Within PW6B95-D3(BJ)//ωB97X-D3(BJ), the ScCl3···HCOOH precursor complex on the gas-phase protolysis pathway to Sc(HCOO)Cl2 + HCl (singlet) (remark: not checked against measurements) is found to have an enthalpy change from the free reactants at 298 K of -146.1 kJ mol⁻¹.

a shorted capacitor of polar (Pca21) Hf0.5Zr0.5O2 (001) between Zr(0001) electrodes (8 cation planes thick, ordered alloy, hcp Zr strained to fit the film, abrupt single-domain model, polarization counted from cubic fluorite, at the interface that the polarization points toward) was studied in r²SCAN+rVV10 (remark: not checked against measurements; the electrode is strained by up to 6.6%; an electrode reconstructed), where its height of the first electrode layer above the film's outermost cations equals 2.66 Å, its buckling Δz of the first electrode plane equals 1.01 Å, its electrode Bader charge (half nearest the interface) equals 3.13 e/nm², its average Bader charge of the film's outermost O atoms equals -1.39 e and its height of the film's outermost O atom relative to its last cation plane equals 1.24 Å.